## Al<sub>8</sub>CuRhPtCo (Cmmm, orthorhombic)
DFT-PBE results
volume: 16.6 Å3/atom

## Sn<sub>2</sub>Ag<sub>2</sub>Au<sub>3</sub>Cu (Pn-3m, cubic)
PET-OMat-S (machine-learned potential) results
volume: 19.1 Å3/atom